With rev-vdW-DF2, we obtain for MoCl4 adsorbed on NH-precovered Mo(321) with 12.6 NH per nm² (1.11 nm² cell) (remark: it may split as it lands) a minimum Mo(ads)-Mo(surf) bond distance of 2.52 Å, a shortest interfacial Cl–Mo bond, adsorbate Cl to surface Mo of 2.54 Å and a longest Mo–Cl bond in the adsorbed species of 2.57 Å.